First-principles data

Calculations on cubic TiPdZn₂ (#216) with optB88-vdW (remark: doubtful: it includes the strain energy of another functional's geometry) yield a formation energy of -0.4 eV per atom.

With rev-vdW-DF2, we obtain for a freestanding sheet of monoclinic SnBiSbTe₄ (#10) (1 layer thick) an ionization potential of 5.1 eV.